DFT results

## ordered Cd0.5Hg0.5Te [P-4m2]
PBE results
lowest optical phonon at the zone centre (negative if imaginary): 17.53 cm⁻¹

## HfSSe [P3m1], -1.2% equibiaxial strain in (0001)
MACE-MPA-0+D3(BJ) (machine-learned potential) results
lowest optical phonon at the zone centre (negative if imaginary): 130.8 cm⁻¹